First-principles data

| compound | case | method | remark | result |
|---|---|---|---|---|
| indium gallium oxide (amorphous, 2 In per 1 Ga) | Ga atom (bonded to 4 O; 3.77 Å from the defect) at interstitial H (charge +1; as a hydroxyl; nearest metals In at 2.6 Å, In at 2.8 Å, In at 2.8 Å, Ga at 3.3 Å and In at 3.6 Å) | HSE06 on r²SCAN geometries | such values missed their lab check; a learned potential made the glass | quadrupole interaction constant C_Q of the ⁷¹Ga nucleus -19.2 MHz |
| F⁻-induced Si–O bond scission in the SiO2 model cluster SiF3-OSi(OH)3 in water | no added explicit water, 1 mol L⁻¹ etchant, associative reaction path | DLPNO-CCSD(T)/CBS//B3LYP-D4 plus ωB97M-V/SMD solvation | this method missed its lab check; the change with temperature is unreliable; rough, as its top isn't a saddle; with so few waters the barrier may be far off | log10 of the pseudo-first-order Eyring rate constant per bond in s⁻¹ at 80 °C and 1 mol/L etchant -7.2 |
| amorphous In-Ga-Zn-O (In:Ga:Zn = 10:1:1) | O atom (bonded to 3 In and 1 Zn; 2.77 Å from the defect) at interstitial H (charge -1; as H on metal; nearest metals In at 1.8 Å, Zn at 2.2 Å, In at 2.8 Å, In at 3.2 Å and In at 3.2 Å) | LAK on r²SCAN geometries | such values missed their lab check; a learned potential made the glass; usually not the lowest form at this charge; includes a lasting rearrangement of the glass | C_Q(¹⁷O) 2.29 MHz |
| F-43m CdTe containing 2.3×10²⁰ cm⁻³ of Br_Te defects (1.56% of Te sites) | ordered doping with neutral centers, lattice parameters constrained to undoped r2SCAN+rVV10 values, excluding spin-orbit coupling | DFT (r2SCAN) | the same calculation in HSE06 missed its lab check | Burstein–Moss shift ΔEBM (undoped host, rigid bands, same electron concentration) 0.850 eV; optical mass for the same number of electrons added to the frozen bands of the undoped host 0.275 m₀; unscreened ħω_p (undoped host, rigid bands, same electron concentration) 1.06 eV |
| bare Ta(110) | Si atom (in H2Si2; bonded to H and Si, and to 4 Ta of the surface; one of 2 alike) of reacted Si2H6 (split into H2Si2 (on Ta) and 4 × H (on Ta)), coverage 0.81 per nm² | RPBE ΔSCF on r²SCAN+rVV10 geometries | its lab check passed, but had no case like this; other products may be lower | Si 2p3/2 binding energy (referenced to the Fermi level, calibrated to one measured line) 98.80 eV |
| hydroxylated (0001) surface of wurtzite ZnO with 5.6 bridging OH groups per nm² | surface Zn atom (bonded to 3 O, and to C of the adsorbate; 1.2 Å below the adsorbate-free surface's top heavy atom) beside intact adsorbed acetylacetone (enol), at a coverage of 0.92/nm² | r²SCAN on r²SCAN+rVV10 geometries | the slab has an unscreened polarization field; at best metastable, as a reacted form is lower; a bond of the surface opens | ground-state Bader charge of Zn 1.18 e; atoms-in-molecules (AIM) charge on Zn with the core vacancy present and its charge counted 1.72 e |
| GaAs(110) passivated with one OH group on every outermost Ga and one H atom on every outermost As | band of the torsion of OH bonded to Ga (the 2nd highest in wavenumber of 3 such; one mode per cell) at the reacting site after the step O-H* + MoO2Cl2 → O-MoO2Cl* + HCl, 1.4 nm² supercell | rev-vdW-DF2 | not checked against measurements; the product may have lower forms | per-cell infrared absorption intensity for light polarized normal to the surface 9.6 km/mol |
| isolated slab with 6 metal-atom layers built from bulk ferroelectric Pca21 ZrO2 in the (001) orientation | polar axis along c, 1×2 cell of 53 Å² with 1 Zn on Zr sites in the middle layers, 1 O vacancy, and 2 each of OH⁻ added on the positive face and H⁺ on the negative face | r²SCAN+rVV10 | not checked against measurements; the doped film is only metastable; includes a rearrangement of a face | Zn solution energy with wurtzite ZnO as source and monoclinic ZrO2 as sink 0.866 eV per Zn |